DFT results

Q: What does PBEsol on rescaled r2SCAN geometries (VASP) give for As-site Si at the (111) ISF in cubic GaAs (F-43m) (charge -1, relative to its site in the bulk on the polar fault's lower-energy side) (remark: not checked against measurements; uncertain by about 0.005 eV from the potential step across the fault)?
A: The site energy (0.4 Å from the fault's middle towards the anion face, in hexagonal stacking) is 0.025 eV, the site energy (2.9 Å from the fault's middle towards the cation face, in hexagonal stacking) is 0.017 eV and the site energy (3.7 Å from the fault's middle towards the anion face, in cubic stacking) is 0.008 eV.

Task: estimate the transition-state theory on optB88-vdW//r2SCAN+rVV10 result for the reaction HfCp(OMe)3 → Hf(C5H5)(OMe)2* + OMe* (HfCp(OMe)3 = (cyclopentadienyl)trimethoxohafnium) at a full inhibitor layer of acetic acid (bound by AcOH → C2H3O2* + ½ H2; 7.6 per nm²) on clean (0001) surface of ruthenium (1.57 nm² cell, gas at 10 Pa) (remark: not checked against measurements; from a constrained structure, not a true saddle; the inhibitors move aside, over an unknown barrier; with estimated vibrations).
Answer: Arrhenius activation energy of the reaction from the adsorbed state (250 °C) 4.32 eV, log10 of the rate constant of the reaction from the adsorbed state in s⁻¹ (250 °C) -32.6 and log10 of the reaction probability per collision (250 °C) -45.4

Q: What does r2SCAN on HSE06 geometries give for a Co dopant on a Si site in 4H-SiC (4H polytype, charge 0, spin 1/2, on the hexagonal site of Si, about Cs symmetry, nucleus: C with 4 Si at 1.87 to 1.89 Å, 4.76 Å from the atom with the most spin) (remark: may be spin-contaminated; in a test radical the isotropic part was over 25% off the all-electron value)?
A: The isotropic ¹³C hyperfine coupling a is 7.37 MHz and the axial ¹³C hyperfine coupling b (A∥ = a + 2b) is 1.09 MHz.

Q: What does B3LYP-D4/C-PCM give for the third transition state in the aqueous cleavage of the Si-Si bond of SiH3-SiH3 (a cluster model of silicon) by HO2⁻ (keeping its O-O bond) (3 further explicit waters, etchant at 1 mol/L, associative path; at this point: 2 H transfers)?
A: The Si-Si distance (bond to the leaving group) is 4.035 Å and the magnitude of the imaginary frequency is 1181 cm-1.